Crystal & Case & Functional & Remark & Result \\
\hline
cleavage of the W–O bond by aqueous HF2⁻ in the WO2(OH)-OWO2OH cluster model of WO3 & 1 supplementary explicit water, [etchant] 1 mol/L, the new group coordinating to the metal as the first step & PBE0-D3(BJ)/SMD//B3LYP-D4 & this method missed its lab check; the metal has fewer neighbors than in many solids, so may react far more easily than its film; the metal may hold too few waters; with so few waters the barrier may be far off; ωB97M-V's barriers on metals are below measured ones; forms with a further bridge, which can be much lower, were left out & overall free-energy barrier ΔG‡ (25 °C, largest climb from the reactants or any earlier minimum) 37.8 kJ/mol; log₁₀(k_TST/s⁻¹) per bond (25 °C, [etchant] = 1 M) 6.2 \\
the aqueous cleavage of the Y-O bond of Y(OH)2(H2O)-OY(OH)2(H2O) (a cluster model of Y2O3) by H3PO4 & 3 further explicit waters, etchant at 1 mol/L, a path on which the metal first binds the new group & ωB97M-V/SMD//B3LYP-D4 & this method missed its lab check; the metal has fewer neighbors than in many solids, so may react far more easily than its film; the metal may hold too few waters; ωB97M-V's barriers on metals are below measured ones; forms with a further bridge, which can be much lower, were left out & Gibbs energy of activation at 25 °C taken as the largest increase from the reactants or any preceding minimum on or off the reaction path 46.8 kJ/mol; log₁₀(k_TST/s⁻¹) per bond (25 °C, [etchant] = 1 M) 4.6 \\
the aqueous cleavage of the Ge-O bond of Ge(SiH3)3-OH (a cluster model of SiGe) by HCl & 3 further explicit waters, etchant at 1 mol/L, its parts already together, an alternative to the lowest path found, direct path with no adduct & r2SCAN-D4/SMD//B3LYP-D4 & this method missed its lab check & overall free-energy barrier ΔG‡ (25 °C, largest climb from the reactants or any earlier minimum) 23.7 kJ/mol \\
breaking of the boron–oxygen bond of B(OH)2–OSi(OH)3, a molecular model of borosilicate glass, by the F⁻ anion in water & 1 extra explicit H2O, 1 M etchant, associative mechanism & ωB97M-V/SMD//B3LYP-D4 & this method missed its lab check; with so few waters the barrier may be far off & overall free-energy barrier ΔG‡ (25 °C, largest climb from the reactants or any earlier minimum) 76.8 kJ/mol; log₁₀(k_TST/s⁻¹) per bond (25 °C, [etchant] = 1 M) -0.7; log_10 of the per-bond second-order Eyring rate constant (M⁻¹ s⁻¹) at 25 °C in the dilute limit 5.6 \\
Hf–O bond cleavage of the Hf(OH)3–OAl(OH)2(H2O) cluster (a doped/mixed HfO2 model) by H2O2 in water, O–O bond retained & pathway other than the lowest located, new ligand first coordinates at the metal center, 3 additional waters treated explicitly, 1 molar etchant & ωB97M-V/C-PCM//B3LYP-D4 & this method missed its lab check; the metal has fewer neighbors than in many solids, so may react far more easily than its film; the metal may hold too few waters; ωB97M-V's barriers on metals are below measured ones; forms with a further bridge, which can be much lower, were left out & overall free-energy barrier ΔG‡ (25 °C, largest climb from the reactants or any earlier minimum) 54.9 kJ/mol \\
aqueous-phase Al–N bond scission by HF + H3O⁺ in the AlN model cluster Al(NH2)2(NH3)-NHAl(NH2)2(NH3) & reactants plus 3 explicit H2O, preformed etchant complex conc. 1 M, incoming group attaches to the metal first & ωB97M-V/C-PCM//B3LYP-D4 & this method missed its lab check; the metal has fewer neighbors than in many solids, so may react far more easily than its film; the metal may hold too few waters; ωB97M-V's barriers on metals are below measured ones; forms with a further bridge, which can be much lower, were left out & overall free-energy barrier ΔG‡ (25 °C, largest climb from the reactants or any earlier minimum) 74.1 kJ/mol; log10 of the per-bond transition state theory rate in s⁻¹ at 25 °C with 1 M preformed etchant complex -0.2 \\
aqueous-phase oxidation of Ge(SiH3)(OH)F-SiH3 (a model cluster for SiGe) with H2O2 at the Ge-Si bond & 3 more waters included explicitly, 1 mol dm⁻³ etchant, oxidation proceeds stepwise & PBE0-D3(BJ)/SMD//B3LYP-D4 & this method missed its lab check; rough, as its top isn't a saddle; ωB97M-V's barriers for Ge and SiGe are far above those from measured etch rates & overall free-energy barrier ΔG‡ (25 °C, largest climb from the reactants or any earlier minimum) 67.8 kJ/mol; log₁₀(k_TST/s⁻¹) per bond (25 °C, [etchant] = 1 M) 0.9 \\
Si–N scission by 2 HF(aq) in the Si(CH3)(NH2)2-NHSiH3 cluster representing SiCN & 1 M pre-complexed etchant, +3 explicit H2O, associative route, alternative to the lowest route found & LC-ωPBE-D3(BJ)/SMD//B3LYP-D4 & this method missed its lab check; ωB97M-V's Si-N barriers are far below those from measured etch rates & overall free-energy barrier ΔG‡ (25 °C, largest climb from the reactants or any earlier minimum) 47.1 kJ/mol \\